DFT results

orthorhombic Mg2CdSe2Te (Cmc21) was studied in PBEsol, where its hole mass (harmonic mean over directions) equals 0.422 m_e. Within HSE06, trigonal titanium molybdenum tantalum oxide TiMoTaO6 (P-31c) (+3% uniaxial deformation along [11-20], cell otherwise fixed) is found to have a theoretical band gap of 1.74 eV.